* orthorhombic MoSi4Ti (#38), +2% biaxial strain in the (001) plane: LDA density of states within about 0.2 eV of the Fermi level 0.691 states/eV per atom
* cubic CoGa2Mn (#225): PBEsol density of states within about 0.2 eV of the Fermi level 1.526 states/eV per atom, mean Fermi velocity 1.496 10⁵ m/s, spin polarisation near the Fermi level -82.13 %, largest spin moment on one atom 1.464 μB
* tetragonal ordered K0.5Na1.5Ga3 (#107), +3% biaxial strain in the (001) plane: PBEsol (remark: doubtful: the k-mesh, or the interpolation on it, may be too coarse) density of states within about 0.2 eV of the Fermi level 0.073 states/eV per atom
* tetragonal PbSe6Sn2Sr (#123), on the lattice of BaPbSn2Se6: LDA density of states within about 0.2 eV of the Fermi level 0.436 states/eV per atom
* rocksalt yttrium arsenide, at 3 GPa: r2SCAN density of states within about 0.2 eV of the Fermi level 0.083 states/eV per atom
* hexagonal CrN2W (#187), -1.5% biaxial strain in the (0001) plane, other dimensions held: PBEsol density of states within about 0.2 eV of the Fermi level 0.746 states/eV per atom, mean Fermi velocity 3.672 10⁵ m/s, largest spin moment on one atom 0.018 μB, energy relative to the unstrained cell 11.42 meV/atom
* tetragonal AsBi4 (#139): PBE+rVV10L density of states within about 0.2 eV of the Fermi level 0.651 states/eV per atom
* rhombohedral AgZn (#166): LDA density of states within about 0.2 eV of the Fermi level 0.274 states/eV per atom
* GeSc2Se2Te2 (R3m), at 2 GPa: LDA density of states within about 0.2 eV of the Fermi level 0.823 states/eV per atom
* hexagonal NbSeTe (#187), +0.75% shear strain between [11-20] and [0001]: rev-vdW-DF2 density of states within about 0.2 eV of the Fermi level 1.097 states/eV per atom, energy relative to the unstrained cell 0.031 meV/atom, shear stress 0.060 GPa
* orthorhombic Ge2PdPt (#26): rSCAN density of states within about 0.2 eV of the Fermi level 0.250 states/eV per atom
* HfTi3N4 (C2/m), +1.5% biaxial strain in the (001) plane: PBE density of states within about 0.2 eV of the Fermi level 0.453 states/eV per atom, energy relative to the unstrained cell 7.474 meV/atom, mean in-plane stress, positive in tension 7.727 GPa
* orthorhombic CuOPbS (#47): LDA+U (remark: doubtful) density of states within about 0.2 eV of the Fermi level 0.404 states/eV per atom
* monoclinic HfN4Nb2V (#10), -1.6% biaxial strain in the (100) plane: PBE density of states within about 0.2 eV of the Fermi level 0.529 states/eV per atom, energy relative to the unstrained cell 7.172 meV/atom, mean in-plane stress, positive in tension -6.742 GPa
* trigonal PtS6SnTa (#156), -3% uniaxial strain along [1-100]: LDA (VWN) density of states within about 0.2 eV of the Fermi level 0.222 states/eV per atom
* InGa2AlSe6 (R3): PBE (remark: doubtful) density of states within about 0.2 eV of the Fermi level 0.013 states/eV per atom